First-principles data

[HSE06] PbHfSiO5 in C2/c, +1.5% equibiaxial strain in (100) (remark: doubtful): effective mass of electrons = 1.38 m₀
[PBEsol] MgCdZn2Se4 in I-42m: effective mass of electrons = 0.11 m₀
[PBEsol] PbHg3SSe3 in P3m1: effective mass of electrons = 0.08 m₀
[AK13] C18H14O2Se2 in P-1, +3% biaxial strain in the (001) plane (remark: doubtful): effective mass of electrons = 1.72 m₀
[LAK] Zn2CdSe3 in Cmc21, on the lattice of Zn2CdS3: effective mass of electrons = 0.16 m₀
[PBEsol] SrPbTeO6 in P312: effective mass of electrons = 0.40 m₀
[r2SCAN] Ca3Zn2CdS3Se3 in Cm: effective mass of electrons = 0.24 m₀
[PBEsol+D3(BJ)] LiCuAlGaSe4 in Ama2: effective mass of electrons = 0.11 m₀
[r²SCAN-L] LiH3O2 in C2/m, (001) in-plane biaxial strain of +1.5%, no out-of-plane cell relaxation: effective mass of electrons = 0.57 m₀
[PBEsol+D3] Au2ClF3 in P-1 (remark: doubtful): effective mass of electrons = 0.99 m₀
[SCAN+rVV10] ZrS2 in P63mc, +1% equibiaxial strain in (0001): effective mass of electrons = 0.76 m₀
[LDA+U] CaCu2Se2 in P-3m1: effective mass of electrons = 0.11 m₀
[r2SCAN] PbFBr, sheet, same cell size and shape as PbFI: effective mass of electrons = 0.49 m₀
[PBEsol] YGe2TaO8 in I-4m2, ε = +4.5% along [001], all other strain components zero (remark: doubtful): effective mass of electrons = 0.44 m₀
[PBEsol] K2BaCd2S4 in C2/m: effective mass of electrons = 0.29 m₀
[GLLB-SC] baddeleyite-type TiO2 in P21/c, +2% uniaxial strain along [010]: effective mass of electrons = 2.01 m₀ [lab value: unstrained TiO2 (anatase, I41/amd): electron mass 1 m_e (smallest effective mass, slightly oxygen-deficient)]
[PBEsol] TlPbI3 in Pnma: effective mass of electrons = 0.29 m₀
[r2SCAN] Cd2Be3S5 in I-4m2: effective mass of electrons = 0.27 m₀
[HSEsol] ZnHgS2 in P21/m, same cell size and shape as CdHgS2: effective mass of electrons = 0.21 m₀
[HSE06] Ba2LaTaO6 in R-3, -1% biaxial strain in the (11-20) plane (remark: doubtful: the cells may differ in a second way, such as a distortion that only some of them made, so their differences needn't come from the stated change): effective mass of electrons = 0.74 m₀
[vdW-DF2] vacancy-ordered double perovskite Rb2PtCl6, +0.5% equibiaxial strain in (001) (remark: doubtful): effective mass of electrons = 0.69 m₀
[PBEsol] Sr2MgH6 in P-3m1, ε = +2% along [11-20], all other strain components zero (remark: doubtful): effective mass of electrons = 0.40 m₀
[r2SCAN] Cs2ZrClBr5 in I4mm (remark: doubtful): effective mass of electrons = 1.75 m₀
[rev-vdW-DF2] Sb2S7 in P-1: effective mass of electrons = 0.63 m₀